When the band of the Si-O stretch of OH bonded to La and Si (mixed with the Si-O stretch of OH bonded to Si; one mode per cell) at the reacting site before the step La-O-H* + HfCl4 → La-O-HfCl3* + HCl (earlier: LaCp3 binds at O-H and loses Cp as CpH, then H2O replaces the grafted group's Cp with OH, releasing CpH (twice)) on (101) surface of α-cristobalite SiO2 with 4.9 Q³ silanols/nm² (simulation cell of 1.6 nm²) is calculated with GGA-PBEsol (remark: such values missed their lab check in r2SCAN+rVV10; other bonds also changed, which the equation doesn't show), the wave number (harmonic) is 872 1/cm.